ZnCl$_2$ (zinc chloride) [P4$_2$/mnm, no. 136] by r²SCAN+rVV10 → electron effective mass for density of states calculations 0.37 m_0, m*$_{DOS}$,h 1.63 m_0, minimum interband spacing to the next-higher band over near-edge electron states 2.63 eV, smallest principal value of the conduction-band effective mass tensor 0.34 m_0, largest principal value of the conduction-band effective mass tensor 0.40 m_0, energy of the lowest opposite-spin conduction state above the conduction band minimum 0.00 eV
VInI$_3$ [P6$_3$/mmc, no. 194] by r²SCAN+rVV10 → electron effective mass for density of states calculations 1.70 m_0, m*$_{DOS}$,h 7.38 m_0, minimum interband spacing to the next-higher band over near-edge electron states 0.00 eV, smallest principal value of the conduction-band effective mass tensor 0.56 m_0, largest principal value of the conduction-band effective mass tensor 0.95 m_0, energy of the lowest opposite-spin conduction state above the conduction band minimum 0.00 eV